Calculated properties

Cr6InP [Pm-3] | HSE06 | bulk modulus: 186 GPa
O4Sr2Ta [I4/mmm] | MACE-MPA-0 (machine-learned potential) | bulk modulus: 127 GPa